Computed values

monoclinic OsIrS4 (P2/m) was studied in DFT-r2SCAN, where its density of states within about 0.2 eV of the Fermi energy equals 0.847 states/eV per atom.